Calculated properties

gaseous GaMe2(iPr), name: isopropyldimethylgallium by binary-encounter-Bethe (BEB) theory on Hartree-Fock orbitals with an ωB97M-V threshold (remark: this method missed its lab check) => maximum total ionisation cross section by electron impact 17.4 Å²
gaseous GeH2(OH)2, name: dihydroxygermane by binary-encounter-Bethe (BEB) theory on G0W0 levels//ωB97X-D3(BJ) (remark: this method missed its lab check) => maximum total ionisation cross section by electron impact 7.84 Å²
gaseous SiPh, name: phenylsilicon by binary-encounter-Bethe (BEB) theory on G0W0 levels//ωB97X-D3(BJ) (remark: this method missed its lab check) => maximum total ionisation cross section by electron impact 18.1 Å²
gaseous CFBr3, name: tribromofluoromethane by binary-encounter-Bethe (BEB) theory on G0W0 levels//ωB97X-D3(BJ) (remark: this method missed its lab check) => maximum total ionisation cross section by electron impact 14.8 Å²
gaseous InH2(OSiMe3), name: dihydrido(trimethylsiloxo)indium by binary-encounter-Bethe (BEB) theory on G0W0 levels//ωB97X-D3(BJ) (remark: this method missed its lab check) => maximum total ionisation cross section by electron impact 19.9 Å²
gaseous ZrCpCl2, name: dichloro(cyclopentadienyl)zirconium by binary-encounter-Bethe (BEB) theory on G0W0 levels//ωB97X-D3(BJ) (remark: not checked against measurements) => maximum total ionisation cross section by electron impact 23.4 Å², position of the maximum in the electron ionisation cross-section 69 eV
gaseous Si(SiH3)2, name: bis(silyl)silicon by binary-encounter-Bethe (BEB) theory on G0W0 levels//ωB97X-D3(BJ) (remark: this method missed its lab check) => maximum total ionisation cross section by electron impact 14.0 Å²
gaseous ScCl2(NCO), name: dichloro(isocyanato)scandium by binary-encounter-Bethe (BEB) theory on G0W0 levels//ωB97X-D3(BJ) (remark: not checked against measurements) => maximum total ionisation cross section by electron impact 14.7 Å², position of the maximum in the electron ionisation cross-section 76 eV
gaseous MgCl(NMe2), name: chloro(dimethylamido)magnesium by binary-encounter-Bethe (BEB) theory on Hartree-Fock orbitals with an ωB97M-V threshold (remark: this method missed its lab check) => maximum total ionisation cross section by electron impact 13.9 Å²
gaseous CF2=CFCH=CH2, name: 1,1,2-trifluoro-1,3-butadiene by binary-encounter-Bethe (BEB) theory on G0W0 levels//ωB97X-D3(BJ) (remark: this method missed its lab check) => maximum total ionisation cross section by electron impact 11.5 Å²
gaseous AsH2(CF3), name: (trifluoromethyl)arsine by binary-encounter-Bethe (BEB) theory on G0W0 levels//ωB97X-D3(BJ) (remark: this method missed its lab check) => maximum total ionisation cross section by electron impact 9.16 Å²
gaseous AlMe3(thf), name: trimethyl(tetrahydrofuran)aluminium by binary-encounter-Bethe (BEB) theory on Hartree-Fock orbitals with an ωB97M-V threshold (remark: this method missed its lab check) => maximum total ionisation cross section by electron impact 23.6 Å²